Calculated properties

compound & space group & theory & magnetic moment [μB/atom] \\
\hline
La5Ga2P & Pnma & r2SCAN & 0.0 \\
CeYO2I2 & P4mm & r²SCAN+rVV10 & 0.0 \\
CeNiBi2 & P4/nmm & r²SCAN+rVV10 & 0.0 \\
Mg2Ti7O15 & P2_1/m & r²SCAN+U & 0.1 \\